DFT results

According to TM, Ti2CrCoPt2Al2 (space group No. 22) (remark: doubtful: it includes the strain energy of another functional's geometry) has an energy per atom referenced to the P-4m2 atomic arrangement of 63.02 meV per atom.
At the HSE06 level, In4PAsSb2 (space group No. 25) (remark: doubtful: it includes the strain energy of another functional's geometry) shows an energy per atom referenced to the P-4m2 atomic arrangement of -5.861 meV per atom.